First-principles data

When Al2InScCu4S4Se4 (C2, no. 5) is calculated with GLLB-SC, the harmonic mean of the directional hole effective masses is 0.577 mₑ.
When C20H8N2S4 (P2_1, no. 4) (at 3 GPa) is calculated with r2SCAN+D3(BJ), the harmonic mean of the directional hole effective masses is 1.487 mₑ.
When Nb2GaScO8 (P-1, no. 2) (+3% biaxial strain in the (010) plane) is calculated with r2SCAN, the harmonic mean of the directional hole effective masses is 2.027 mₑ, the strain energy Es is 20.77 meV per atom and the mean in-plane normal stress in the tension-positive convention is 10.00 GPa.
When Sn2SrSe3 (Immm, no. 71) is calculated with PBEsol, the harmonic mean of the directional hole effective masses is 0.126 mₑ.